PtS8Ti3 (R-3m) (at 3 GPa) was studied in HSE06+D3(BJ), where its calculated band gap equals 0.59 eV.

HfPtS6Sn (P3m1) was studied in HSE06+D3(BJ), where its calculated band gap equals 1.51 eV.

OPRuY (P4/nmm) was studied in LDA+SOC, where its calculated band gap equals 0.00 eV.

Within r²SCAN+D3(BJ), C10H9N3 (P-1) (at 2 GPa) (remark: doubtful: the cell isn't fully relaxed) is found to have a calculated band gap of 2.65 eV.

In the lab, unstrained Sr2Ta2O7 (Cmcm) shows a band gap of 4.5 eV. Sr2Ta2O7 (strontium pyrotantalate) (Cmc2_1) (uniaxial [010] strain of +0.75%) was studied in HSE06, where its calculated band gap equals 4.38 eV.

Within HSE06, CaMgOS (P63mc) is found to have a calculated band gap of 4.70 eV.

Within HSE06, HfPbS3 (R3c) (biaxially strained by -2.4% in the (0001) plane, cell otherwise fixed) is found to have a calculated band gap of 1.71 eV.

Within r²SCAN+rVV10, Co3PtPd (R3m) (spins alternating (11-20) planes) is found to have a calculated band gap of 0.00 eV.